Calculated properties

When Fr2CuAgTiS4 (space group C222) (-1% uniaxial strain along [010]) is calculated with HSE06, the calculated band gap is 2.58 eV.
We ran MN15-L on AgCuAl2Te4 (silver copper aluminum telluride) (space group I-4) and found that its calculated band gap is 1.83 eV.
We ran r2SCAN on ε-TaN (space group P-62m) (-0.8% biaxial strain in the (0001) plane) and found that its calculated band gap is 0.00 eV. In experiments on unstrained TaN (ε, hexagonal, P-62m), the band gap is 0 eV (a metal, no gap).
We ran HSE06 on Nb4AuGaC2 (niobium gold gallium carbide) (space group P-6m2) and found that its calculated band gap is 0.00 eV.
When Ti2VAlN2 (titanium vanadium aluminum nitride) (space group Imm2) is calculated with HSE06, the calculated band gap is 0.00 eV.
When Ga8PAs3Sb4 (space group R3m) (on the lattice of Al8PAs3Sb4) is calculated with LDA, the calculated band gap is 0.00 eV.
When GaAsTe2 (space group R-3m) is calculated with AM05, the calculated band gap is 0.00 eV.
We ran HSE06 on Sr4ZrPb3O12 (strontium zirconium lead oxide) (space group P-1) (+1.6% biaxial strain in the (010) plane, other dimensions held) and found that its calculated band gap is 2.07 eV.